First-principles data

α-aluminium oxide, F(O)-Ca(Al) associate, charge 0, atom: Ca with 5 O at 2.06 to 2.28 Å and 1 F at 2.09 Å, part of the defect | r2SCAN | ground-state Bader charge of Ca 1.51 e